Zn2Al2S5 in P21, No. 4 by r²SCAN -> crystallographic density D_x 3.06 g/cm³, energy relative to the most stable decomposition products 15 meV/atom, cohesive energy 3.91 eV per atom